compound & space group & system & theory & D(E) averaged from about 0.2 eV below to about 0.2 eV above EF [states/eV per atom] & spin polarization ratio near the Fermi energy [%] & maximum site-projected spin moment [Bohr magnetons] \\
\hline
Au1 Ni2 Pt3(110) slab & P4/mmm, No. 123 & 5.8 Å slab & DFT-PBEsol & 1.665 & -37.37 & 0.832 \\